DFT results

ScIr2Ga4 (R-3m) by SevenNet-0 (machine-learned potential) (remark: without LO-TO splitting) => highest optical phonon frequency at Γ 226 1/cm
Ti2N2O (Cmc21) by DFT-r2SCAN => bulk elastic modulus 92 GPa
ZrNi2P2 (I4/mmm), ε_biax = +1% in the (100) plane by DFT-r2SCAN => volume per atom 13.1 Å³ per atom
ordered In0.5Al1.5PBi (Amm2) by DFT-r2SCAN => mass per unit volume 5.178 g cm⁻³, mean nearest-neighbor separation 2.524 Å, length of lattice vector a 4.252 Å, cell parameter along the b axis 8.419 Å, c lattice constant 12.11 Å, mean separation ⟨d⟩ between aluminum and its 4 closest neighbors 2.579 Å
Al2SnO5 (Cmcm) by DFT-r2SCAN => conduction-band effective mass 0.40 m_e
In2PbBr2I2 (C2/m), +2.4% biaxial strain parallel to (100), zero out-of-plane strain by DFT-HSE06 => theoretical E_gap 2.27 eV
AgZnAsO4 (I-4), +1.5% biaxial strain in the (001) plane by DFT-PBEsol => lowest zone-centre optic mode frequency (negative when imaginary) 46.98 1/cm, ε∞ (isotropic average) 3.969, direction-averaged n(0) 1.992, optical anisotropy Δn (ne − no) -0.096
PSeCl (P21/m) by DFT (LDA) => orientationally averaged effective hole mass (harmonic average) 0.948 m_e, polycrystalline shear modulus in the Voigt-Reuss-Hill approximation 16.51 GPa, VRH Young's modulus 42.66 GPa, νH 0.292
La4Pd3O8 (I4/mmm), ε_biax = +1.6% in the (001) plane by r²SCAN+SOC => density of states within about 0.4 eV of the Fermi energy 0.152 states/eV per atom
Ti2ZrC3 (Immm) by PET-OMat-S (machine-learned potential) => volume per atom 11.2 Å³ per atom
Mn2FeGe (F-43m) by DFT-r2SCAN => lowest zone-centre optic mode frequency (negative when imaginary) 181.6 1/cm
Mg4Cd2Te5Se (P1) by PBEsol+D3 => theoretical E_gap 1.56 eV